Calculated properties

hybrid DFT (HSE06) run on Ni2V4O9 (space group Cc) finished: mean atomic volume = 10 A^3/atom
DFT (r2SCAN) run on pyrochlore Gd2Mo2O7(1 1 0) slab finished: surface formation energy = 1.4 J m⁻²
AFQMC on cohesion (against r2SCAN+rVV10) run on Cd(NH2)I (space group Pmma) finished: AFQMC correction to the cohesive energy = -0.06 eV/atom
the RPA on formation and cohesion (on r2SCAN's orbitals) run on CoP (space group Pnma) finished: RPA cohesive energy = 4.25 eV/atom
DFT (r2SCAN) run on Fe3Ni2 (space group P4/mmm) finished: mean atomic volume = 11 A^3/atom
DFT (r2SCAN) run on LaNiIrO6 (space group P312) finished: mass density = 7.05 g/cc, E_hull (compound itself excluded from the hull) = 32 meV atom⁻¹, cohesion energy = 5.33 eV/atom
hybrid DFT (HSE06) run on K2Sn2O3 (space group I213) finished: theoretical Eg (direct) = 1.90 eV
OFR2 run on HfNi5 (space group F-43m) finished: mass density = 10.96 g/cc, D(EF) = 1.09 per eV per atom
DFT (r2SCAN) run on Lu5Pt4 (space group Pnma) finished: bulk modulus K = 111 GPa
DFT (r2SCAN) run on double perovskite LiSm2OsO6 finished: formation enthalpy = -2.7 eV/atom
DFT (r2SCAN) run on Mn2Be3B2 (space group C2/m) finished: mean atomic volume = 8 A^3/atom
G0W0@r2SCAN run on AlSiTe (space group R-3m) finished: theoretical Eg,dir − Eg (G0W0, no excitonic effects) = 0.27 eV
DFT (r2SCAN) run on Mn2Co3Al (space group Cmmm) finished: mean atomic volume = 11 A^3/atom
rev-vdW-DF2 run on CH2ClF (space group P21) finished: formation enthalpy = -0.6 eV/atom
DFT (r2SCAN) run on yttrium aluminium monoclinic (Y4Al2O9) finished: formation enthalpy = -3.7 eV/atom
hybrid DFT (HSE06) run on Mn2FeTaO6 (space group R3) finished: theoretical band gap Eg = 3.0 eV